Computed values

Crystal  Case  Theory  Nearest-neighbour Zn–Ge distance, charge state 0 [Å]  Zn displacement from the ideal lattice site, charge state 0 [Å]  Nearest-neighbour Zn–Ge distance, charge state -1 [Å]  Zn displacement from the ideal lattice site, charge state -1 [Å]  Nearest-neighbour Zn–Ge distance, charge state -2 [Å]  Zn displacement from the ideal lattice site, charge state -2 [Å]
zincblende GeSi  Zn substituting for Si (Zn(Si))  hybrid DFT (HSE06)  2.36  0.04  2.37  0.01  2.37  0.03